rhombohedral tantalum disulfide (space group R-3m, No. 166) | rVV10 | energy of formation -1.14 eV/atom; vs observed: TaS2 (hexagonal): formation enthalpy = -354 kJ/mol (298 K)
trigonal Mo2TaSi3C6 (space group P3m1, No. 156) | r2SCAN meta-GGA | energy of formation 0.00 eV/atom
tetragonal Pt2USi2 (space group P4/nmm, No. 129) | GGA-PBEsol | energy of formation -0.76 eV/atom
trigonal NiCoIr2Si2 (space group P3m1, No. 156) | GGA-PBEsol | energy of formation -0.47 eV/atom